| formula | space group | case | theory | remark | result |
|---|---|---|---|---|---|
| Ni2Al3 | P-3m1, trigonal | point defect V_Ni | GGA-PBEsol | the same calculation in r2SCAN missed its lab check on diffusion in compounds | effective energy of formation of the defect at 300 °C, stoichiometric crystal 0.71 eV |
| Si vacancy on the Si-terminated C40-NbSi2(10-11) surface | - | without surface reconstruction | RPBE | not checked against measurements; its lowest form is 2 × Si vacancy plus Si adatom; may depend on the cell's size; may not be converged with the cell's size; uses lower magnetic states in which it wasn't relaxed; another, rearranged cut of this plane is lower; this ideal face wouldn't be stable in equilibrium | effective formation energy for the stoichiometric composition of the bulk at 300 °C, relative to that bulk -0.47 eV |